Calculations on RuPt3Cu2Al6 in I4mm with optB86b-vdW (remark: doubtful: it includes the strain energy of another functional's geometry) yield a ΔH_mix relative to Ru₂CuAl₃ (P4/mmm) and Pt₂CuAl₃ (P4/mmm) of -11.45 meV atom⁻¹.
With LAK, we obtain for Ru3PtCu2Al6 in I4mm (remark: doubtful: it includes the strain energy of another functional's geometry) a ΔH_mix relative to Ru₂CuAl₃ (P4/mmm) and Pt₂CuAl₃ (P4/mmm) of -30.25 meV atom⁻¹.